[r²SCAN] C5Ti2V3 (space group R-3m): electron-phonon resistivity at 300 K = 68.3 μΩ cm
[r²SCAN] W2Tc5Ge2 (space group I4/mmm): electron-phonon resistivity at 300 K = 33.4 μΩ cm